DFT results

hybrid DFT (HSE06) run on sapphire (Al2O3), Ta(Al) center, charge -3, spin 1/2, about C1 symmetry, nucleus: O with 3 Al at 1.75 to 1.89 Å and 1 Ta at 2.10 Å, 2.1 Å from the atom with the most spin (remark: this charge is never the stable one) finished: principal ¹⁷O hyperfine value (smallest in size) = 5.82 MHz, principal ¹⁷O hyperfine value (middle in size) = 7.16 MHz, principal ¹⁷O hyperfine value (largest in size) = -16.1 MHz, core-polarization part of the isotropic ¹⁷O hyperfine coupling = 5.08 MHz
DFT-PBEsol run on amorphous InGaZnO4 surface with 6.9 OH groups per nm², band of the O-H stretch of hydrogen-bonded OH bonded to Ga and In (one mode per cell) at the reacting site before the step O-SiH3* + H2O → O-SiH2(OH)* + H2 (earlier: SiH3(NiPr2) binds at O-H and loses NiPr2 as HNiPr2), 1.2 nm² surface cell (remark: not checked against measurements; one small patch, and a learned potential made the glass; rough, from few k-points) finished: infrared intensity (per cell, summed over both in-plane directions) = 2200 km/mol
DD-r2SCAN run on zinc-blende ZnSe (F-43m), Cr on Zn's site, net spin 4 μB at charge 0 and 5 μB at charge -1 (remark: the carrier changes its orbital on the way; such barriers missed their lab check, and real ones can be far lower) finished: classical capture barrier from the configuration-coordinate curves (electron capture at charge 0) = 0.10 eV, Marcus capture barrier (electron capture at charge 0) = 0.11 eV
transition-state theory on PBEsol with r2SCAN+rVV10's prefactor run on a single Pt adatom on Ag(110) (remark: the same calculation in r2SCAN+rVV10 missed its lab check on barriers; the adatom is metastable, as it's lower once it enters or rearranges the surface) finished: rate per path of hopping in the second easiest direction (25 °C) = 1.5e-22 s⁻¹, rate per path of hopping in the second easiest direction (100 °C) = 1e-15 s⁻¹, rate per path of hopping in the second easiest direction (250 °C) = 6.9e-08 s⁻¹, rate per path of hopping in the second easiest direction (400 °C) = 0.0015 s⁻¹
r2SCAN+rVV10 run on a-MgSiO3, one triplet O2 molecule, at one cell's bottleneck, in a ring of 2 Mg, 4 Si and 6 O atoms, centred 2 Å from the nearest atom of the undisturbed glass, closest contact O to O 2.31 Å (remark: not checked against measurements; a learned potential made the glass; bonds of the glass change; the search can miss sites where the gas takes an electron or reacts; a lower path may be missing) finished: barrier to permeation (highest point of the easiest path through the glass, relative to the free gas) = 2.34 eV, barrier to diffusion (highest point of the easiest path through the glass, relative to the lowest site) = 2.24 eV, zero-point correction to the barrier to permeation = 0.06 eV
DFT (r2SCAN) run on beta-Ga2O3 (C2/m), K on Ga's site, charge -2, on the Ga site with 6 O at 1.94 to 2.07 Å (remark: such values missed their lab check) finished: initial-state O 1s binding-energy shift from the perfect crystal (one atom 2.3 Å from the defect's centre) = -2.06 eV, initial-state O 1s binding-energy shift from the perfect crystal (mean over 2 atoms 2.4 Å from the defect's centre, the lower in value of 2 sorts there) = -1.79 eV, initial-state O 1s binding-energy shift from the perfect crystal (one atom 2.4 Å from the defect's centre, the higher in value of 2 sorts there) = -1.45 eV, initial-state O 1s binding-energy shift from the perfect crystal (mean over 2 atoms 2.5 Å from the defect's centre) = -1.36 eV, initial-state O 1s binding-energy shift from the perfect crystal (one atom 3.0 Å from the defect's centre) = -0.25 eV
rev-vdW-DF2 run on NH3 adlayer on the Al/Cu-terminated (001) surface of η2-CuAl (axis setting b < c < a), supercell area of 1.23 nm² finished: work function (0.8 per nm²) = 3.44 eV, mean Bader charge per adsorbate (0.8 per nm²) = -0.07 e, work function (4.1 per nm²) = 2.15 eV, mean Bader charge per adsorbate (4.1 per nm²) = -0.15 e, work function (5.7 per nm²) = 2.21 eV, mean Bader charge per adsorbate (5.7 per nm²) = -0.20 e
hybrid DFT (HSE06) run on trivalent silicon defect bonded to two Si atoms and one O atom near the interface of Al-doped HfO2/SiO2 on Si(001), 0.4 Å into the Si from interface 4, the lower (001) face of Si against SiO2, total charge 0, reaction: Si• + H2 → Si-H + H (remark: one path at one site in one model; the released atom ends up bonded, not free; an end point may not be fully relaxed; the path dips below its start; the reactants have a lower arrangement; this method missed its lab check) finished: energy of the initial state relative to the neutral dangling bond alone and H2 in the gas = 0.25 eV